DFT results

V_Ga near the interface of an Al2O3 layer on the As-terminated In0.5Ga0.5As(001) surface, depth 2.4 Å into In0.5Ga0.5As from interface 1 (top As-terminated In0.5Ga0.5As(001)/Al2O3 interface), bonded to 4 As by HSE06 (remark: one site in one model; one charge is only metastable; includes a wider rearrangement of the stack; the carrier is trapped on other atoms nearby; not converged with the cell's size; this method missed its lab check) -> transition level above valence band of In0.5Ga0.5As (-1/-2) 0.95 eV, transition level below conduction band of In0.5Ga0.5As (-1/-2) -0.43 eV, transition level above valence band of amorphous Al2O3 (-1/-2) 5.02 eV, transition level below conduction band of amorphous Al2O3 (-1/-2) 0.42 eV, transition level above valence band of In0.5Ga0.5As (-2/-3) 0.59 eV, transition level below conduction band of In0.5Ga0.5As (-2/-3) -0.07 eV